Simulation summary

## Sn2CuAg5 in Fmm2, neutral Cu vacancy (V_Cu), 32-atom host supercell
PBEsol results
electronic density of states near the Fermi level (within about 0.4 eV): 0.288 states/eV per atom

## HfWTi2C4 in R-3m, P substituting for C (next to 3 Hf and 3 Ti), 1 in 16
r2SCAN results
remark: doubtful: the cells may differ in a second way, such as a distortion that only some of them made, so their differences needn't come from the stated change
electronic density of states near the Fermi level (within about 0.4 eV): 0.213 states/eV per atom